BaLuP2O8 (P-3m1), +2% biaxial strain in the (0001) plane | PET-OMAD-S (machine-learned potential) | energy relative to the unstrained cell 4.642 meV/atom | mean in-plane stress, positive in tension 2.534 GPa